Simulation summary

| compound | symmetry | system | method | remark | result |
|---|---|---|---|---|---|
| SnGeSe4 | - | sheet | RPBE+D3 | - | ionization potential 5.6 eV |
| Pb3S2Se | C2/m | - | GGA-PBEsol | doubtful | hole effective mass (harmonic mean over directions) 0.129 mₑ |
| TiSSe | P63mc | sheet, 1 layer | PBE+D3(BJ) | doubtful | vacuum work function 5.4 eV |
| OsSe2 | - | (001) film, about 9 Å thick | optB88-vdW | - | ionization potential 5.0 eV |
| orthorhombic Sr2OI2 | Ibam | - | GGA-PBE | - | ΔEf -2.2 eV atom⁻¹ |
| monoclinic YAl3P2N2 | Cm | - | GGA-PBE | - | average volume per atom 17 A^3/atom |
| monoclinic TaNbMo4P6 | Cm | antimony on the phosphorus site (site 2 of 3), site fraction 1/12 | r²SCAN+rVV10 | doubtful: it includes the strain energy of another functional's geometry | energy of substitution 2.6 eV |
| trigonal CdZn2Te3 | P3m1 | - | HSE06@PBE | - | theoretical energy band gap 1.5 eV |